Crystal  Functional  Remark  Result
isolated Cu adatom on 1 ML pseudomorphic Ir/Cu(111)  r2SCAN+rVV10  not checked against measurements; a lower route may have been missed; probably depends on the cell's size; the program warned about an electronic state; the added element's arrangement is assumed  ΔE_hop, easy direction 0.335 eV
isolated Cu atom adsorbed on Mo(110) covered by two pseudomorphic W overlayers  r2SCAN+rVV10  not checked against measurements; the added element's arrangement is assumed  ΔE_hop, easy direction 0.321 eV
Ru monomer on a monolayer of Cu strained pseudomorphically to Ir(111)  GGA-PBEsol  not checked against measurements; the adatom is metastable, as it's lower once it enters or rearranges the surface; it may sink or react before it hops; it's partly embedded in the top layer; the added element's arrangement is assumed  ΔE_hop, easy direction 0.745 eV; surface exchange barrier 0.231 eV
a single Cu adatom on W(110) with Al in a quarter of its top layer  GGA-PBEsol  not checked against measurements; the added element's arrangement is assumed  ΔE_hop, easy direction 0.532 eV
single Mo adatom on the Ru(0001) surface whose outermost layer is one-quarter Al  GGA-PBEsol  not checked against measurements; the added element's arrangement is assumed  ΔE_hop, easy direction 1.426 eV
single Rh adatom on uncoated NiAl(110)  rev-vdW-DF2  the same calculation in r2SCAN+rVV10 missed its lab check on barriers  ΔE_hop, easy direction 0.489 eV
one Ru adatom on pseudomorphic 2 ML Ru/Pt(111)  RPBE  not checked against measurements; the added element's arrangement is assumed  ΔE_hop, easy direction 0.592 eV
Al adatom (single) on Al(111), top layer Al_3Si in composition  r2SCAN+rVV10 in VASP  not checked against measurements; the added element's arrangement is assumed  ΔE_hop, easy direction 0.300 eV
single Mo adatom on the Co(0001) surface whose outermost layer is one-quarter Au  RPBE  not checked against measurements; functionals disagree on its spin; the added element's arrangement is assumed  ΔE_hop, easy direction 0.934 eV; surface exchange barrier 1.105 eV
Co monomer on a monolayer of Ti strained pseudomorphically to Ta(110)  GGA-PBEsol  not checked against measurements; functionals disagree on its spin; the added element's arrangement is assumed  ΔE_hop, easy direction 0.274 eV; surface exchange barrier 0.806 eV
single Rh adatom on Rh(111) with 1.5% in-plane biaxial compression  GGA-PBEsol  not checked against measurements  ΔE_hop, easy direction 0.156 eV
single Ni adatom on a MoS2 monolayer  GGA-PBEsol  the same calculation in r2SCAN+rVV10 missed its lab check on barriers  ΔE_hop, easy direction 0.912 eV
a single Au adatom on Si(100)-(2×1), with one H on each dimer atom  HSE06//r2SCAN+rVV10  the same calculation in r2SCAN+rVV10 missed its lab check on barriers  ΔE_hop, easy direction 0.848 eV
single Al adatom on uncoated TiN(100)  r2SCAN+rVV10  this method missed its lab check on barriers  ΔE_hop, easy direction 0.675 eV